Computed values

r2SCAN+U predicts that CuAl2O4 [I41/amd] has a formation energy of -2.62 eV per atom. When CuAl2O4 (Fd-3m) is measured, the formation enthalpy is -1823 kJ/mol (298 K).

r2SCAN+rVV10 gives monoclinic UO2Br2·3H2O [P2_1/c, #14] an electrons per atom (filled shells, U 6d) of 1.7, a band centre from the valence band top (filled shells, U 6d) of -3.48 eV, an electrons per atom (filled shells, U 5f) of 2.7, a band centre from the valence band top (filled shells, U 5f) of -2.15 eV, an electrons per atom (filled shells, O 2p) of 4.7 and a band centre from the valence band top (filled shells, O 2p) of -3.90 eV.